## 8H hexagonal barium manganese trioxide
r2SCAN+U results
pressure coefficient of the band gap dE_g/dP: 29.6 meV/GPa
calculated hydrostatic deformation potential of the gap (dE_g/dlnV): -3.32 eV
calculated direct band gap deformation potential ∂Eg,dir/∂ln V: -2.86 eV
volume dependence of the magnetic moment, ∂ln m/∂ln V: 0.38
hydrostatic bulk modulus: 112 GPa

## trigonal LaY(PO4)2 (P-3m1, trigonal)
r2SCAN results
shear modulus μ: 41.8 GPa
Young modulus: 111 GPa
Poisson's coefficient ν: 0.33
ρ: 4.03 g cm⁻³
hydrostatic bulk modulus: 110 GPa
universal anisotropy: 2.8

## triclinic C28H32O4S2 (P-1, triclinic)
r2SCAN+rVV10 shifted to the HSE06 gap results
index of refraction at 589 nm along a principal axis tilted 13° from a: 1.63
n(589 nm) at 12° from the b axis: 1.99
refractive index at 22° from [001] at a wavelength of 589 nm: 2.16

## orthorhombic PdRhTe3 (Cmc2_1, orthorhombic)
r2SCAN results
electronic density of states at the Fermi level N(EF): 0.63 per eV per atom